| formula | symmetry | method | remark | result |
|---|---|---|---|---|
| Fe1 P1 Zr1 | P-62m, no. 189 | DFT-r2SCAN | - | maximum magnetic moment on an individual atom 2.15 μ_B; saturation magnetization 0.00 T; absolute value of the spin polarization at EF 0.00 %; energy advantage of parallel spin alignment over the best alternative arrangement -88 meV per magnetic atom |
| B6 Ni21 Sn2 | Fm-3m, no. 225 | DFT-r2SCAN | - | maximum magnetic moment on an individual atom 0.63 μ_B; saturation magnetization 0.06 T; absolute value of the spin polarization at EF 15 %; energy advantage of parallel spin alignment over the best alternative arrangement 24 meV per magnetic atom |
| Cu4 Mg1 O5 | I4/m, no. 87 | DFT-r2SCAN | - | maximum magnetic moment on an individual atom 0.58 μ_B; saturation magnetization 0.00 T; energy advantage of parallel spin alignment over the best alternative arrangement -61 meV per magnetic atom |
| Ni6 Sn6 V5 | Cm, no. 8 | DFT-r2SCAN | the magnetic order is undecided | maximum magnetic moment on an individual atom 1.30 μ_B; saturation magnetization 0.04 T; absolute value of the spin polarization at EF 89 % |
| La2 Na1 O6 Os1 | P2_1/c, no. 14 | DFT-r2SCAN | - | maximum magnetic moment on an individual atom 1.36 μ_B; saturation magnetization 0.00 T; energy advantage of parallel spin alignment over the best alternative arrangement -12 meV per magnetic atom |
| Ca7 Li1 Mn8 O48 Te8 | P312, no. 149 | r²SCAN+U | the magnetic order is undecided | maximum magnetic moment on an individual atom 2.61 μ_B; saturation magnetization 0.30 T; absolute value of the spin polarization at EF 100 %; energy advantage of parallel spin alignment over the best alternative arrangement 5 meV per magnetic atom |
| Fe3 Ga3 Mn2 | Pmmm, no. 47 | DFT-r2SCAN | - | maximum magnetic moment on an individual atom 3.16 μ_B; saturation magnetization 1.52 T; absolute value of the spin polarization at EF 19 %; energy advantage of parallel spin alignment over the best alternative arrangement 34 meV per magnetic atom |
| Cd1 Mn1 O2 | R-3m, no. 166 | r²SCAN+U | - | maximum magnetic moment on an individual atom 4.28 μ_B; saturation magnetization 0.00 T; energy advantage of parallel spin alignment over the best alternative arrangement -18 meV per magnetic atom |
| Bi12ZnO20 sillenite | - | r²SCAN+rVV10 | the magnetic order is undecided | maximum magnetic moment on an individual atom 0.08 μ_B; saturation magnetization 0.03 T; absolute value of the spin polarization at EF 37 %; energy advantage of parallel spin alignment over the best alternative arrangement 0.0 meV per magnetic atom |
| Bi1 C1 La3 | Cmmm, no. 65 | DFT-r2SCAN | the magnetic order is undecided | maximum magnetic moment on an individual atom 0.06 μ_B; saturation magnetization 0.04 T; absolute value of the spin polarization at EF 1 % |
| Fe3 Pd1 | P4/nmm, no. 129 | DFT-r2SCAN | the magnetic order is undecided | maximum magnetic moment on an individual atom 3.15 μ_B; saturation magnetization 0.00 T; absolute value of the spin polarization at EF 0.00 %; energy advantage of parallel spin alignment over the best alternative arrangement -4 meV per magnetic atom |
| Ru1 Sb1 Sr1 Ti2 | P4/nmm, no. 129 | DFT-r2SCAN | - | maximum magnetic moment on an individual atom 0.45 μ_B; saturation magnetization 0.00 T; absolute value of the spin polarization at EF 0.00 %; energy advantage of parallel spin alignment over the best alternative arrangement -21 meV per magnetic atom |
| Yb6Ni16Si7 | Fm-3m | DFT-r2SCAN | the magnetic order is undecided | maximum magnetic moment on an individual atom 0.47 μ_B; saturation magnetization 0.00 T; absolute value of the spin polarization at EF 0.00 %; energy advantage of parallel spin alignment over the best alternative arrangement -2 meV per magnetic atom |
| Co8PoO4(SO4)7 | Cmm2 | r²SCAN+U | - | maximum magnetic moment on an individual atom 2.63 μ_B; saturation magnetization 0.00 T; energy advantage of parallel spin alignment over the best alternative arrangement -7.6 meV per magnetic atom |
| Ba3 Sb1 Te1 | P3m1, no. 156 | r²SCAN+rVV10 | the magnetic order is undecided | maximum magnetic moment on an individual atom 0.08 μ_B; saturation magnetization 0.05 T |
| Al1 Mn3 | I4/mmm, no. 139 | DFT-r2SCAN | - | maximum magnetic moment on an individual atom 3.61 μ_B; saturation magnetization 0.44 T; absolute value of the spin polarization at EF 79 %; energy advantage of parallel spin alignment over the best alternative arrangement -146 meV per magnetic atom |
| Ir1 O4 Sc1 | P2_1/c, no. 14 | DFT-r2SCAN | - | maximum magnetic moment on an individual atom 0.68 μ_B; saturation magnetization 0.00 T; energy advantage of parallel spin alignment over the best alternative arrangement -47 meV per magnetic atom |
| Co2 Ga1 Ni2 | I4/mmm, no. 139 | DFT-r2SCAN | - | maximum magnetic moment on an individual atom 2.06 μ_B; saturation magnetization 0.00 T; absolute value of the spin polarization at EF 0.00 %; energy advantage of parallel spin alignment over the best alternative arrangement -11.7 meV per magnetic atom |
| CoPt2Al2 | I4/mmm | DFT-r2SCAN | - | maximum magnetic moment on an individual atom 1.00 μ_B; saturation magnetization 0.00 T; absolute value of the spin polarization at EF 0.00 %; energy advantage of parallel spin alignment over the best alternative arrangement -8 meV per magnetic atom |
| Ni2GeRe2TeO14 | P-31c | r²SCAN+U+rVV10 | - | maximum magnetic moment on an individual atom 1.72 μ_B; saturation magnetization 0.00 T; energy advantage of parallel spin alignment over the best alternative arrangement -2 meV per magnetic atom |
| K2NbMo7S16 | P1 | DFT-r2SCAN | - | maximum magnetic moment on an individual atom 0.45 μ_B; saturation magnetization 0.00 T; energy advantage of parallel spin alignment over the best alternative arrangement -3.5 meV per magnetic atom |
| As1 Ti1 | P6_3/mmc, no. 194 | DFT-r2SCAN | the magnetic order is undecided | maximum magnetic moment on an individual atom 0.20 μ_B; saturation magnetization 0.00 T; absolute value of the spin polarization at EF 0.00 %; energy advantage of parallel spin alignment over the best alternative arrangement 0.0 meV per magnetic atom |
| Fe1 Mn1 O4 Y1 | C2/m, no. 12 | DFT-r2SCAN | - | maximum magnetic moment on an individual atom 3.75 μ_B; saturation magnetization 0.00 T; energy advantage of parallel spin alignment over the best alternative arrangement -198.6 meV per magnetic atom |
| Fe9Al2B9 | Cmcm | DFT-r2SCAN | - | maximum magnetic moment on an individual atom 2.02 μ_B; saturation magnetization 1.07 T; absolute value of the spin polarization at EF 40 %; energy advantage of parallel spin alignment over the best alternative arrangement 6 meV per magnetic atom |